Computed values

Q: What does RPBE ΔSCF on r2SCAN+rVV10 geometries give for an F atom (bonded to Si; one of 2 alike) of intact adsorbed SiF2 on Ru(0001) slab with an ordered (2×2) overlayer of O adatoms in threefold hcp positions (¼ monolayer) (θ = 0.99 nm⁻²) (remark: its lab check passed, but had no case like this; a bond of the surface opens)?
A: The core-level F 1s binding energy (from the Fermi level, calibrated to one measured line) is 685.09 eV.